Calculated properties

1. amorphous In-Ga-O with In:Ga = 2:1, O atom (bonded to 3 In at 2.08 to 2.20 Å), no defects, quench #6: LAK on r2SCAN geometries (remark: such values missed their lab check; a learned potential made the glass) nuclear quadrupole coupling constant C_Q of ¹⁷O 3.90 MHz
2. amorphous Ga2O3, nearest metal to an H on metal at interstitial H (charge -1): r2SCAN ΔSCF (remark: not checked against measurements; a learned potential made the glass; some sites aren't minima in HSE06; some sites include a lasting rearrangement of the glass; most sites probably have a lower form) 1σ spread of the Ga 2p core-level binding-energy shift over 33 sites where that atom is Ga 0.24 eV
3. Si-N bond-breaking reaction in wet etching of silicon nitride by aqueous H3PO4 plus H3O⁺ (cluster model Si(NHSiH3)(NH2)2-NHSiH3), extra explicit H2O: 3, etchant: 1 mol/L, preassociated, mechanism: associative: ωB97M-V/SMD//B3LYP-D4 (remark: this method missed its lab check) Gibbs energy of the third reaction intermediate (adduct) minus the summed Gibbs energies of the individual reactants at 25 °C -60.0 kJ mol⁻¹, fourth transition-state free energy with respect to infinitely separated reactants (silicon–nitrogen bond cleavage, 25 °C) -43.8 kJ mol⁻¹, G(product complex) − G(separated reactants) at 25 °C -118.1 kJ mol⁻¹
4. bare CaO(100) surface, reaction Ca* + HfCl4(g) → [1 Hf in Ca's place, with 2 Cl adsorbed]* + CaCl2(g) at a top Ca atom (originally bonded to 5 O), in-plane supercell area: 1.37 nm2: HSE06-D3(BJ)//r2SCAN+rVV10 (remark: not checked against measurements) reaction energy ΔE of the surface conversion -2.59 eV
5. clean Rh(111), band of the scissor of NH2 bonded to N and Rh (one mode per cell) at the reacting site after the step N2H4 → NHNH2* + H* (N2H4 dissociates at a bond to H), slab model with a cell area of 1.0 nm²: PBEsol (remark: not checked against measurements; the product may have lower forms) per-cell infrared absorption intensity for light polarized normal to the surface 19 km/mol
6. hydroxylated monoclinic ZrO2(001), with 7.5 bridging OH per nm², reaction O-AlMeCl* + H2O → O-AlCl(OH)* + CH4 (co-reactant's ligand exchange; following O-H* + AlMe2Cl → O-AlMeCl* + CH4; the grafted Al is bonded to two O and one OH of the surface), 1.07 nm² cell: RPBE//r2SCAN+rVV10 (remark: r2SCAN+rVV10 missed its lab check on barriers; a higher saddle may lie on the way; the barrier may be largely the molecule's release from another site) intrinsic activation energy (adsorbed state to transition state) 0.85 eV, TS energy relative to isolated reactants 0.53 eV, reverse activation barrier Ea,r with respect to the adsorbed products 1.87 eV
7. cobalt interstitial in amorphous MgSiO3, net charge +3, mean of per-cell minimum-energy sites: r²SCAN (remark: this method missed its lab check; a learned potential made the glass) d_min(Co–X), X = any neighbouring atom 1.90 Å
8. the reaction SiH3CH3* → CH3* + SiH3* on Si-terminated TaSi2(10-12) precovered with 11.8 Si per nm², 1.53 nm² cell: rev-vdW-DF2 (remark: not checked against measurements) reaction energy with each species adsorbed separately -1.11 eV
9. tantalum nitride (TaN) [P-62m], vacancy-assisted Be migration, occupying the Ta lattice site, associated with a missing Ta atom: r²SCAN Bader charge of Be in the lowest-energy configuration 1.74 e, magnetic moment of Be in the lowest-energy state 0 μB, relaxation volume Ω_rel of the lowest-energy state -4.2 Å³, nearest beryllium-nitrogen separation in the lowest-energy state 1.63 Å
10. P63mc 4H-SiC with 6.25% Se occupancy of the Si sublattice (3.0×10²¹ cm⁻³), periodically repeated neutral dopants, k site coordinated by 4 C, r2SCAN lattice constants of the pristine host, site symmetry m, no SOC: HSE06 on r2SCAN geometries (remark: not checked against measurements; another form is close in energy, and other methods may prefer it) computed VBM-referenced mean energy of the in-gap impurity band (IB) 1.73 eV, computed E_min − E_VBM for the impurity band in the gap 0.50 eV, computed top of the impurity band in the band gap, measured from the valence band maximum 2.34 eV, in-gap impurity band filling 100 %, proportion of the impurity-induced gap states residing on selenium 28 %, total projected weight of the in-gap impurity states on Se's neighbors 44 %
11. zinc-blende gallium phosphide [F-43m], defect pair of substitutional Mg on the Ga site and substitutional N on the P site, charge -1, C3v symmetry, local vibrational mode: the highest of 3, 2-fold degenerate: PBEsol at r2SCAN's lattice harmonic frequency calculated in the 64-atom host supercell with one k-point 507 1/cm
12. step SiH4* + Cl* → SiH3* + HCl* on Mo(321) with a preadsorbed Cl coverage of 7.2 nm⁻², periodic surface cell of 1.11 square nanometres: RPBE//rev-vdW-DF2 (remark: an adsorbed state may be short-lived; it may split as it lands; the barrier may be far too high, as the path may not begin at the reactant's lowest pose; the layer rearranges into a higher form than its reference, and a lower one may exist; the path's real top is probably higher; a lower path, on which other bonds change too, may exist; only an estimate, as no saddle converged) activation energy Ea (reference: reactants adsorbed separately) 3.22 eV
13. Aurivillius-phase strontium bismuth tantalate [Cmc2_1], substitutional Ir on the Bi site: HSE06 (remark: spin-orbit coupling matters here, and is left out; less sure for a partly filled d or f shell; an unsure finite-size correction; the carriers may be the host's own; a charge may not be stable; the host's gap is unsure) charge-state transition level (+4/+6) referenced to the VBM 0.54 eV, charge-state transition level (+4/+6) under the CBM 3.21 eV
14. amorphous Ga-Zn-O with Ga:Zn = 1:1, O atom (bonded to 1 Ga and 2 Zn at 1.83 to 1.99 Å) (the higher in coupling of 2 such), no defects, quench #7: r2SCAN with semicore states (remark: such values missed their lab check; a learned potential made the glass) nuclear quadrupole coupling constant C_Q of ¹⁷O 3.89 MHz
15. zinc-blende InP [F-43m], vacancy of P next to interstitial H, charge +2, C3v symmetry, local vibrational mode: the highest of 2, mainly a stretch of In-H: r²SCAN harmonic frequency shift on replacing the defect's hydrogen with deuterium -392.7 1/cm, ratio of harmonic wavenumbers before and after replacing the H atom in the defect with deuterium 1.408
16. CoCp2 adsorbed on Co/Si-terminated CoSi(100) precovered with 10.2 H per nm², periodic surface cell of 1.56 square nanometres: RPBE//rev-vdW-DF2 (remark: the same calculation in rev-vdW-DF2 missed its lab check on clean surfaces; includes a transfer of charge that depends on the cell, and is probably overstated; it binds differently on the clean surface) coverage-induced change in adsorption energy from the clean surface (positive if weaker) -0.06 eV